1. AgInGe2O6 (R3): SevenNet-0 (machine-learned potential) Voigt–Reuss–Hill shear modulus 56.16 GPa, E_VRH 146.7 GPa, elastic tensor component C11 250.5 GPa, elastic tensor component C12 126.5 GPa, elastic tensor component C13 56.95 GPa, elastic tensor component C33 186.6 GPa